Compound & Space group & Case & Theory & Remark & Result \\
\hline
wurtzite AlN, 180° DW, (21$\bar{3}$0) wall plane, V_N at the wall & - & IDB* wall with one kink per 2.5 unit cells, moving by kink propagation, q = +1, wall area per defect 82 Å² & HSE06 on r2SCAN+rVV10 geometries & not checked against measurements; uncorrected for its images' field, which can attract the wall & easier-direction activation barrier for a domain-wall step across the defect 0.616 eV; energy barrier for the domain wall to step through the defect in the harder direction 0.618 eV; maximum cumulative energy rise as the domain wall passes the defect, easier direction 1.228 eV; overall DW propagation barrier across the defect site (harder direction) 1.268 eV \\
HfF$_4$(100) & - & reaction Hf* + 4 F* + 2 H2(g) → Hf vacancy + HfH2F2(g) + 2 HF(g) at a top Hf atom (originally bonded to 6 F), 1.52 nm^2 surface supercell & r2SCAN+rVV10 & this method missed its lab check on which materials etch & ΔE$_{overall}$ per atom removed 8.15 eV \\
gas-phase dissociation AlH2(iBu) → AlH2 + iBu & - & - & PBE0-D3(BJ)//ωB97X-D3(BJ) & not checked against measurements & energy required to break the bond at T = 0 K 3.15 eV \\
BN & F-43m & interstitial B, charge +3 & r²SCAN & such values missed their lab check & mean initial-state N 1s binding energy shift of 4 atoms at 1.5 Å from the defect centre, relative to the pristine crystal 3.47 eV; mean initial-state N 1s binding energy shift of 5 atoms at 3.0 Å from the defect centre, relative to the pristine crystal 1.93 eV \\
MoO$_2$Cl$_2$/monoclinic HfO$_2$(001) adsorption system, bare surface & - & coverage 0.95 per nm², reacted: split into MoO2Cl (on Hf and O) and Cl (on Hf), 1 Mo-Cl bond opened & HSE06-D3//r2SCAN+rVV10 & not checked against measurements; the surface is metastable, as it has a lower form; other products may be lower & adsorption energy with surface reaction, referenced to the gas-phase molecule (exothermic negative) -4.52 eV \\
In-Ga-O in the amorphous phase (In:Ga at. ratio 3:1) & - & metal with a share of the trapped electrons at an O vacancy holding one H (charge -1; with two electrons trapped on metals) & r²SCAN & such values missed their lab check, which had only other elements; a learned potential made the glass; most sites may ionize in a larger cell; some sites include a lasting rearrangement of the glass; most sites are probably less stable than at charge +1 & unsigned ¹¹⁵In QCC (C_Q), avg. of 11 In sites 299 MHz; ¹¹⁵In nuclear quadrupole coupling constant C_Q (absolute value, minimum over 11 indium sites) 154 MHz; ¹¹⁵In C_Q magnitude (max. of 11 In sites) 502 MHz; spread (1 s.d.) in the absolute value of the nuclear quadrupole coupling constant C_Q of ¹¹⁵In among 11 sites where the atom is indium 108 MHz \\
ZB gallium(III) arsenide & - & interstitial Al atom, N$_{defect}$ = 1e20 cm^-3, charge state +1, free-carrier scattering omitted & HSE06 (partly with r2SCAN force constants) + T-matrix and Boltzmann transport & the same calculation in r2SCAN missed its lab check on dopants that give free carriers; the defect's scattering is probably a little low & defect contribution to the mean phonon scattering rate at 0.5 THz 0.036 ns⁻¹; defect contribution to the mean phonon scattering rate at 1 THz 0.84 ns⁻¹; defect contribution to the mean phonon scattering rate at 1.5 THz 17 ns⁻¹; defect contribution to the mean phonon scattering rate at 2 THz 88 ns⁻¹; defect contribution to the mean phonon scattering rate at 3 THz 67 ns⁻¹; defect contribution to the mean phonon scattering rate at 4 THz 100 ns⁻¹ \\
F interstitial in amorphous In-Ga-O (In:Ga = 2:1) & - & site occupied as fluoride at defect charge -1, In cations 2.25, 2.25 and 2.42 Å from F, electron chemical potential at the CBM, ½F$_2$ reference state & HISS & a learned potential made the glass; not checked against measurements; one site in one model & formation energy in charge state -1 -3.86 eV \\
methylated silica glass (SiCOH) with equal numbers of methyl groups and Si atoms (simulation cell Si$_{22}$C$_{22}$O$_{33}$H$_{66}$) & - & reaction Si-CH3 + HCl → Si-Cl + CH4 of one molecule with one Si-CH3 bond, 1.85 Å bond selected for a low-energy activated complex, first shell of 2 O and 2 C for the attacked Si, 3 H and 1 Si for the leaving C, Si–C–neighbor angles 111°, 111°, 113° & transition-state theory on r2SCAN+rVV10 & not checked against measurements; the glass is a bond-switching model; no tunnelling or back reaction & pre-exponential factor including the ZPE term at 25 °C (log10 of the value in s⁻¹) 12.3; log10 rate coefficient (s⁻¹, molecule already at the bond, 400 °C) 1.2; reaction rate per bond at 400 °C in equilibrium with a gas reservoir at 1 bar (log10 of the value in s⁻¹) -3.6; pre-exponential factor including the ZPE term at 400 °C (log10 of the value in s⁻¹) 12.4; log10 rate coefficient (s⁻¹, molecule already at the bond, 900 °C) 6.0; reaction rate per bond at 900 °C in equilibrium with a gas reservoir at 1 bar (log10 of the value in s⁻¹) 0.4 \\
rupture of the Si–O linkage of SiF$_3$-OSi(OH)$_3$ (a molecular model of SiO$_2$) on attack by HF together with CH3COOH in water & - & with 3 extra water molecules treated explicitly, 1 mol L⁻¹ preassembled etchant, via an associative pathway & r2SCAN-D4/SMD//B3LYP-D4 & this method missed its lab check; the change with temperature is unreliable & log10(k$_{Eyring}$/s⁻¹) per bond at 80 °C with 1 mol/L pre-associated etchant 8.2 \\
gas-phase dissociative electron attachment e⁻ + Fe(CO)4(CNMe) → Fe(CO)4 + CNMe⁻ (as loosely held pieces) & - & CNMe: methyl isocyanide & r2SCAN-D4//ωB97X-D3(BJ) & not checked against measurements; the double hybrid and the other functionals disagree; a ground state's spin is unsure & E$_{th}$ (thermochemical, 0 K) 2.16 eV \\
SiI$_2$(ads) on IrSi(011) (b < a < c setting) with outermost Si layer & - & - & optB88-vdW//rev-vdW-DF2 & the same calculation in rev-vdW-DF2 missed its lab check & E$_{ad}$ (negative = bound) -3.27 eV; formation energy referenced to gas-phase HI, SiH$_4$ and H$_2$ -3.39 eV \\
free pair of neutral manganese and tantalum atoms & - & lowest electronic state found, head-on collision, vs. center-of-mass energy & scalar-relativistic PBE0 & not checked against measurements; lacks spin-orbit coupling, which matters here & minimum interatomic separation R$_{min}$ in a collision at 1 eV 1.659 Å; minimum interatomic separation R$_{min}$ in a collision at 3 eV 1.559 Å; minimum interatomic separation R$_{min}$ in a collision at 10 eV 1.408 Å; minimum interatomic separation R$_{min}$ in a collision at 30 eV 1.242 Å; minimum interatomic separation R$_{min}$ in a collision at 100 eV 1.032 Å \\
porous organosilica glass (SiCOH) with Me/Si = 2/3 (simulation cell: Si$_{27}$C$_{18}$O$_{45}$H$_{54}$) & - & one Xe atom & transition-state theory on r2SCAN on r2SCAN+rVV10 geometries & not checked against measurements; the glass is a bond-switching model; uncertain by an order of magnitude or more; a real film may be far more permeable; in some cells the gas only turns or shifts at the saddle, or one of the path's saddles is unconfirmed, so the barrier may be too low, or the top is approximate, as no saddle converged & log10 of the permeability coefficient in mol/(m·s·Pa) at infinite dilution and 25 °C, median over 5 simulation cells -15.6; log10 of the permeability coefficient in mol/(m·s·Pa) at infinite dilution and 200 °C, median over 5 simulation cells -14.9; log10 of the permeability coefficient in mol/(m·s·Pa) at infinite dilution and 400 °C, median over 5 simulation cells -14.5 \\
gas-phase reaction InH3 → InH + H2 & - & - & r2SCAN-D4//PBE0-D3(BJ) & not checked against measurements & reaction enthalpy ΔH$_r$ at T = 298 K 19.2 kJ mol⁻¹ \\
bare copper(111) & - & reaction [C5H9O2]* + Hf(NMe2)4 → NMe2* + [C5H9O2]Hf(NMe2)3* (Hf(NMe2)4 = tetrakis(dimethylamido)hafnium) at a full inhibitor layer of pivalic acid (bound by tBuCOOH → C5H9O2* + ½ H2; 3.4 per nm²), supercell area 1.48 nm², p$_{gas}$ = 10 Pa & transition-state theory on optB88-vdW//r2SCAN+rVV10 & not checked against measurements; from a constrained structure, not a true saddle; with estimated vibrations & lg(r$_{net}$ / s⁻¹) per site, competing pathways excluded, T = 150 °C -23.8; lg(r$_{net}$ / s⁻¹) per site, competing pathways excluded, T = 250 °C -20.3; lg(r$_{net}$ / s⁻¹) per site, competing pathways excluded, T = 350 °C -17.9 \\